Simulation summary

Crystal	Symmetry	Case	Functional	Remark	Result
titanium tantalum telluride TiTaTe₄	P-3m1	-	r2SCAN+rVV10	-	DOS at the Fermi level (SOC included) 0.62 per eV per atom
cerium uranium sulfide CeU₂S₅	Pna2₁	-	r²SCAN	-	magnitude of the Ce spin magnetic moment with spin-orbit coupling 1.01 μB; net spin magnetisation including spin-orbit coupling 5.76 μB per formula unit
calcium zirconium tantalum nitride Ca₄ZrTa₃N₈	R-3m	-	r²SCAN	-	volume-normalized absorption cross section of a small nanosphere in water (400–700 nm) 10 μm²/μm³; volume-normalized absorption cross section of a small nanosphere in water (700–1350 nm) 26 μm²/μm³
CsMgNiCl6	C2	-	r2SCAN+U+rVV10 shifted to the HSE06 gap	-	refractive index along the b axis at 589 nm 1.02; principal refractive index at 589 nm (37° from a) 1.16; n(589 nm) at 34° from c 1.66
Ba3Au2Al9	Immm	-	r²SCAN	-	volume per atom 24.3 Å3/atom
potassium lanthanum plutonium sulfide K₃La₂PuS₆	C2/m	-	r2SCAN+rVV10	-	m(Pu) 4.74 μB
sodium yttrium osmium oxide Na₂YOsO₆	P2₁/c	-	r²SCAN	-	average QTAIM charge of Na 0.89 e; average QTAIM charge of Y 2.23 e; average QTAIM charge of Os 2.82 e; average QTAIM charge of O -1.14 e
Ag4Hg3Sn2Se9	P1	-	r2SCAN+rVV10	-	density of states effective mass for electrons 0.15 mₑ; N_c at 300 K 1.4e+18 cm^-3; energy separation to the next conduction band 0.91 eV; effective mass of a hole (m*_h) 1.0 mₑ; valence band DOS mass 1.6 mₑ; N_V (300 K) 5.3e+19 cm^-3
CeRu₂SiC	Cmcm	-	r²SCAN	-	Ru–C nearest-neighbor distance 1.87 Å; Ru–Si nearest-neighbor distance 2.49 Å; Ce–C nearest-neighbor distance 2.71 Å
VFePd₂ intermetallic	P4/mmm	-	r²SCAN	-	density of electronic states at ε_F 0.60 per eV per atom
calcium iridium germanide Ca₃Ir₂Ge₃	Cmcm	-	r²SCAN	-	density 7.14 g/cm³
Na2Y(CO3)F3	Pbca	-	r²SCAN	-	volume per atom 12.0 Å3/atom
barium promethium molybdenum oxide Ba₂PmMoO₆	C2/m	-	r2SCAN+U shifted to the HSE06 gap	4f levels left out	calculated E_onset − E_g 1.81 eV; E_onset (direct absorption, α = 10/μm) 3.11 eV; direct contribution to the absorption coefficient at 589 nm 0.55 per μm; ideal solar conversion efficiency of a 0.5 micron thick PV cell without phonon-assisted absorption 12.8 %
CsLaSiS₄	P2₁/m	-	r2SCAN+rVV10	-	splitting of the top two valence bands 0.02 eV
Tb₄CoCd intermetallic	F-43m	-	r²SCAN	-	Fermi-level DOS projected onto Tb 5d orbitals (per eV per Tb atom) 0.75; Fermi-level DOS projected onto Co 3d orbitals (per eV per Co atom) 0.33; Fermi-level DOS projected onto Cd 4d orbitals (per eV per Cd atom) 0.013
PbAsO₂Cl	P2₁2₁2₁	-	HSE06	-	calculated E_g 4.48 eV
calcium manganese oxide Ca₃MnO₄	Cmmm	-	HSE06	-	calculated E_g 4.43 eV
lithium rhenium oxide Li₆ReO₆	P-1	-	r²SCAN	-	principal EFG component V_zz at the Re site 8.45 ×10²¹ V/m²; η of the EFG at Re 0.26; magnitude of the Re quadrupole coupling constant 396 MHz; highest NQR transition frequency for Re 117 MHz
CuMnTe4O10	P42/nbc	-	r2SCAN+U	-	C11 63.7 GPa; C12 37.8 GPa; C13 34.1 GPa; C33 198 GPa; C44 33.7 GPa; C66 26.1 GPa
calcium bismuth ruthenium oxide CaBiRuO₆	P-31c	-	r²SCAN	-	magnitude of the Ru spin magnetic moment with spin-orbit coupling 1.44 μB
C12H8O4	P-1	-	r2SCAN+rVV10	-	hole mass m_h at 11 degrees from [101] 2.0 mₑ; hole mass m_h at 6 degrees from [110] 3.3 mₑ; hole mass m_h at 14 degrees from [1−1−1] 4.1 mₑ
cesium sodium copper phosphide CsNa₂Cu₃P₂	R-3m	-	r2SCAN shifted to the HSE06 gap	-	zero-frequency electronic refractive index 2.93; electronic contribution to the dielectric constant 8.57; n at 589 nm 4.21; birefringence in the long-wavelength limit 0.441; birefringence value (Δn) at λ = 589 nm 1.654; E_onset (direct absorption, α = 1/μm) 1.14 eV
cesium neptunium vanadium oxide CsNpV₂O₈	C2/m	-	r2SCAN shifted to the HSE06 gap	-	zero-frequency electronic refractive index 1.89; electronic contribution to the dielectric constant 3.57; n at 589 nm 1.97; birefringence in the long-wavelength limit 0.029; birefringence value (Δn) at λ = 589 nm 0.059; E_onset (direct absorption, α = 1/μm) 2.61 eV
Na2Mn2USe6	C2/m	-	r2SCAN+rVV10	-	DOS at the Fermi level (SOC included) 0.18 per eV per atom
ZrNbMo	I4mm	-	r²SCAN	-	average interband contribution to Im(ε) in the 800–2500 nm range 43
Nb₃Au intermetallic	P4/mmm	-	r²SCAN	-	spectral width of the hyperbolic regime 0.00 eV; average interband contribution to Im(ε) in the 800–2500 nm range 49
WNi₄Ru intermetallic	F-43m	99Ru Mössbauer resonance	r²SCAN	-	Ru isomer shift δ (vs. Ru metal) -0.17 mm/s; signed quadrupole coupling constant (QCC) of Ru 0.00 mm/s
scandium palladium germanide Sc₂Pd₂Ge₃	Cmcm	-	r²SCAN	-	imaginary part of the interband dielectric function at 3 eV 15; imaginary part of the interband dielectric function at 5 eV 8.3
Cs2UTa3O12	R-3m	-	r²SCAN	-	DOS at the Fermi level (SOC included) 0.43 per eV per atom
strontium rhodium tin antimonide Sr₂Rh₄SnSb₃	P-4m2	-	r²SCAN	-	Rh–Sb nearest-neighbor distance 2.62 Å; Rh–Sn nearest-neighbor distance 2.65 Å; Sr–Sb nearest-neighbor distance 3.45 Å
Rh₆CuAl₅ intermetallic	Cmmm	-	r²SCAN	-	average interband contribution to Im(ε) in the 800–2500 nm range 24
strontium hafnium sulfide SrHf₄S₈	R-3m	-	r²SCAN	-	average atomic basin volume of strontium from Bader analysis 20.0 Å3; average atomic basin volume of hafnium from Bader analysis 12.5 Å3; average atomic basin volume of sulfur from Bader analysis 30.4 Å3